First-principles data

At the DD-PBE0 on HSE06 geometries level, a Va<sub>O</sub>-Si<sub>Hf</sub> pair in baddeleyite-type hafnium(IV) oxide (charge -1, spin 1/2, on the O site with 3 Hf at a mean 2.08 Å, about C1 symmetry, nucleus: Hf with 6 O at 2.02 to 2.27 Å and 1 Si at 2.75 Å, 2.75 Å from the atom with the most spin) shows a spin-up minus spin-down electron count in the atom's Voronoi cell of 0.142 electrons.
At the GGA-PBEsol level, silicon at a Σ5 coincidence-site-lattice symmetric tilt boundary in fcc Al, (310) plane and [001] tilt axis (0.99 at/nm² of solute) (remark: the same calculation in r2SCAN missed its lab check) shows a segregation energy at the most stable site, relative to the most stable site in bulk Al (negative = bound) of -0.21 eV.
According to harmonic transition-state theory on RPBE//rev-vdW-DF2, cleavage of hydrogen from surface-bound RuH<sub>2</sub>(PF<sub>3</sub>)<sub>3</sub>, with RuH(PF<sub>3</sub>)<sub>3</sub> and H both staying adsorbed, on RuAl(100) terminated by aluminum has a log10 k<sub>f</sub>(200 °C) in s⁻¹ of 10.4, a log10 k<sub>f</sub>(300 °C) in s⁻¹ of 10.8, a log10 k<sub>f</sub>(400 °C) in s⁻¹ of 11.1 and a log10 of the site-normalized backward rate constant in s⁻¹ at unit coverages, 300 °C of 4.9.
At the harmonic transition-state theory on r2SCAN+rVV10//rev-vdW-DF2 level, cyclo[CCHCHCHCH]* → cyclo[CCCHCHCH]* + H* on Mo(111) (remark: the same calculation in rev-vdW-DF2 missed its lab check on barriers) shows a log10 k<sub>f</sub>(200 °C) in s⁻¹ of 10.9, a log10 k<sub>f</sub>(300 °C) in s⁻¹ of 11.2, a log10 k<sub>f</sub>(400 °C) in s⁻¹ of 11.5 and a log10 of the site-normalized backward rate constant in s⁻¹ at unit coverages, 300 °C of 2.5.